Simulation summary

Calculations on a 2D form of MgCdBr$_{4}$ with GGA-PBE yield an ionisation energy of 7.19 eV. Calculations on a 2D form of ZrSn$_{3}$S$_{8}$ with GGA-PBE yield an ionisation energy of 6.69 eV.